DFT results

With DFT-r2SCAN, we obtain for HfO₂:(Al,Ta) in the polar Pca2₁ phase, on 3.12% and 3.12% of cation sites respectively (no applied stress, one quasirandom Hf₃₀AlTaO₆₄ supercell, lowest-energy route found for polarity inversion of 32 f.u., path unconstrained) (remark: not checked against measurements) a switching barrier of 58.6 meV per formula unit.
With DFT (LDA), we obtain for Ca-doped, O-deficient Pca2_1 ZrO₂ with Ca on 3.12% of cation sites and O vacancies on 1.56% (charge-compensating) plus 1.56% (uncompensated) of the O sites (no applied stress, Zr₃₁CaO₆₂ quasirandom supercell (one configuration), homogeneous reversal via polar-spacer layer interchange) (remark: not checked against measurements) a switching barrier of 34.8 meV per formula unit, an energy of the reversed state relative to the start, with the dopants left in place of 17.4 meV per formula unit and a spontaneous polarization (half the charge switched along c) of 55.1 μC/cm².
With DFT-PBEsol, we obtain for wz-AlN:Zn,Zr with 12.5% Zn and 12.5% Zr as percentages of all cation sites (zero pressure, single Al₃₆Zn₆Zr₆N₄₈ SQS realization, uniform (no nucleation or domain walls) switching through the layered hexagonal structure) (remark: not checked against measurements) a switching barrier of 137.3 meV per formula unit, an energy of the reversed state relative to the start, with the dopants left in place of -7.6 meV per formula unit and a spontaneous polarization (half the charge switched along c) of 119.5 μC/cm².
Calculations on polar o-HfO₂ with 6.25% of the cations replaced by Ce (biaxially strained (0%) (111) film, single Hf₃₀Ce₂O₆₄ SQS, coherent polarization reversal through the tetragonal structure) with HSE06 on r2SCAN+rVV10 geometries (remark: not checked against measurements) yield a switching barrier of 69.0 meV per formula unit.
With DFT (LDA), we obtain for HfO₂ in the polar orthorhombic Pca2_1 phase ((101) thin film, -3% biaxial misfit strain, collective polarization reversal passing through the tetragonal structure) (remark: not checked against measurements; the tetragonal structure is no minimum here, so the path may pass by others) a switching barrier of 66.8 meV per formula unit and a spontaneous polarization (half the charge switched along c) of 62.8 μC/cm².
With DFT-r2SCAN, we obtain for ZrO₂:(Sc,Ta) in the polar Pca2₁ phase, on 12.5% and 12.5% of cation sites respectively (no applied stress, Zr₂₄Sc₄Ta₄O₆₄ quasirandom supercell (one configuration), homogeneous reversal via polar-spacer layer interchange) (remark: not checked against measurements; another path to the same state is lower) a switching barrier of 53.3 meV per formula unit.
Calculations on polar o-ZrO₂ with 6.25% of the cations replaced by Si (Zr₃₀Si₂O₆₄ SQS (one configuration), (001) film strained biaxially by -3%, collective polarization reversal, anions crossing the cation planes, Pbcm-mediated) with r2SCAN+rVV10 (remark: not checked against measurements) yield a switching barrier of 120.3 meV per formula unit, an energy of the reversed state relative to the start, with the dopants left in place of 0.3 meV per formula unit and a spontaneous polarization (half the charge switched along c) of 70.5 μC/cm².
Calculations on wurtzite Ga0.75Sc0.25N with B on 12.5% of the cation sites (stress-free, one quasi-random Ga30Sc12B6N48 cell, lowest unconstrained path found for polarization reversal in 48 formula units) with r2SCAN+rVV10 (remark: not checked against measurements) yield a switching barrier of 64.3 meV per formula unit.
Calculations on ZrO₂:(Gd,Nb) in the polar Pca2₁ phase, on 3.12% and 3.12% of cation sites respectively (no applied stress, Zr₃₀GdNbO₆₄ quasirandom supercell (one configuration), homogeneous reversal via polar-spacer layer interchange) with HSE06 on r2SCAN+rVV10 geometries (remark: not checked against measurements; the band's highest image may be no saddle; may be too low, as this method's own top may lie elsewhere; another path to the same state is lower) yield a switching barrier of 42.8 meV per formula unit.
With DFT (LDA), we obtain for polar orthorhombic (Pca21) HfO2 with Ce on 18.8% of the cation sites (stress-free, one quasi-random Hf26Ce6O64 cell, uniform polarization reversal with oxygen crossing the cation planes, through Pbcm) (remark: not checked against measurements) a switching barrier of 146.0 meV per formula unit, an energy of the reversed state relative to the start, with the dopants left in place of 1.6 meV per formula unit and a spontaneous polarization (half the charge switched along c) of 74.6 μC/cm².
Calculations on wz-AlN:Zn,Zr with 16.7% Zn and 16.7% Zr as percentages of all cation sites (zero pressure, single Al₃₂Zn₈Zr₈N₄₈ SQS realization, uniform (no nucleation or domain walls) switching through the layered hexagonal structure) with r2SCAN+rVV10 (remark: not checked against measurements) yield a switching barrier of 168.9 meV per formula unit, an energy of the reversed state relative to the start, with the dopants left in place of -8.1 meV per formula unit and a spontaneous polarization (half the charge switched along c) of 119.0 μC/cm².
With r2SCAN+rVV10, we obtain for polar orthorhombic (Pca21) HfO2 with Sn on 3.12% of the cation sites (stress-free, one quasi-random Hf31SnO64 cell, uniform polarization reversal with the polar and spacer layers swapping roles) (remark: not checked against measurements) a switching barrier of 81.4 meV per formula unit, an energy of the reversed state relative to the start, with the dopants left in place of -0.1 meV per formula unit and a spontaneous polarization (half the charge switched along c) of 53.4 μC/cm².
Calculations on cation-deficient wurtzite GaN with 6.25% of cation sites vacant to compensate Zr on 18.8% of cation sites (no applied stress, one quasirandom Ga₃₆Zr₉N₄₈ supercell, lowest-energy route found for polarity inversion of 48 f.u., path unconstrained) with r2SCAN+rVV10 (remark: not checked against measurements) yield a switching barrier of 78.9 meV per formula unit.
With DFT-PBEsol, we obtain for Er-doped wurtzite GaN with Er on 25% of cation sites (zero pressure, single Ga₃₆Er₁₂N₄₈ SQS realization, uniform (no nucleation or domain walls) switching through the layered hexagonal structure) (remark: not checked against measurements) a switching barrier of 284.2 meV per formula unit, an energy of the reversed state relative to the start, with the dopants left in place of 7.6 meV per formula unit and a spontaneous polarization (half the charge switched along c) of 114.9 μC/cm².
With DFT (LDA), we obtain for ZrO₂ in the polar orthorhombic Pca2_1 phase ((111) thin film, -3% biaxial misfit strain, collective polarization reversal with O²⁻ moving across the cation layers, via space group Pbcm) (remark: not checked against measurements) a switching barrier of 100.8 meV per formula unit and a spontaneous polarization (half the charge switched along c) of 63.2 μC/cm².
Calculations on wz-GaN:Zn,Ti with 8.33% Zn and 8.33% Ti as percentages of all cation sites (no applied stress, one quasirandom Ga₄₀Zn₄Ti₄N₄₈ supercell, lowest-energy route found for polarity inversion of 48 f.u., path unconstrained) with HSE06 on r2SCAN+rVV10 geometries (remark: not checked against measurements) yield a switching barrier of 95.1 meV per formula unit.